{"formula": "thermal ALD of Ru on Ru(0001) from Ru(cymene)(tmm), then O2, then H2", "case": "doses: 10 Pa for 2 s then 100 Pa for 10 s then 100 Pa for 10 s, with 5 s purges, cymene: p-cymene, tmm: trimethylenemethane", "xc": "a mean-field microkinetic model on RPBE//rev-vdW-DF2 (worse than guessing on published processes)", "remark": "this model missed its lab check; the model has no sink for the precursor's carbon, so any that stays limits growth; no growth of Ru; that may be false, as this functional puts deposition too far uphill", "net growth per cycle (GPC) of Ru at 200 °C [atoms/nm²]": 0.00, "net growth per cycle (GPC) of Ru at 300 °C [atoms/nm²]": 0.00}